Simulation summary

## bare Rh(111), surface Rh atom (bonded to 9 Rh, and to Br of the adsorbate; 0.1 Å above the adsorbate-free surface's top heavy atom) beside intact adsorbed HBr, coverage 1.01 per nm²
r²SCAN on r²SCAN+rVV10 geometries results
remark: at best metastable, as a reacted form is lower
Bader charge on Rh in the ground state: 0.00 e
Bader charge of Rh with the core hole (hole charge included): -0.11 e